Formula	Case	Method	Remark	Kinetic energy of the projectile [eV]
bare amorphous Al2O3	one impact of a neutral 15 eV Ar atom, incident along the normal, on a line that passes 0.79 Å from O 0.6 Å below the top and 0.88 Å from Al 1.2 Å below the top, slab at 0 K, at the moment of the greatest force on the projectile	r²SCAN molecular dynamics	the total energy wasn't well conserved; one trajectory, not a mean; a learned potential made the glass	2.23